Calculated properties

C (Fd-3m), complex formed by the C self-interstitial and a substitutional Ge impurity, charge state +1, total spin 1/2, approximate point group C1 | HSE | summed spin population Σρ(C) 0.99 electrons | summed spin population Σρ(Ge) 0.01 electrons
monoclinic O2Zr, complex formed by a Sr dopant on a Zr site and a C dopant on an O site, defect charge +1, S = 1/2, O position (3 × Zr, d_avg = 2.09 Å), ~C1 point symmetry | PBEsol on HSE06 geometries (remark: this charge is never the stable one) | summed spin population Σρ(C) 0.49 electrons | summed spin population Σρ(O) 0.32 electrons | summed spin population Σρ(Sr) 0.01 electrons | summed spin population Σρ(Zr) 0.18 electrons